DFT results

According to RPBE + harmonic transition-state theory on rescaled r2SCAN geometries and vibrations, Ar diffusing interstitially in IrSi (No. 62) (kick-out of Si by Ar, fastest direction [010], p(Ar) = 1 bar, dilute limit, no compound formation) (remark: not checked against measurements; the small cell strains the interstitial, raising its energy; the small cell strains the saddle, raising its energy; one saddle of the network is mostly a move of host atoms, with an assumed prefactor; a lower path may have been missed) has a log10 of the permeability in atoms/(m s) (100 °C) of -123.6, a log10 of the permeability in atoms/(m s) (400 °C) of -62.0 and a log10 of the permeability in atoms/(m s) (800 °C) of -33.4.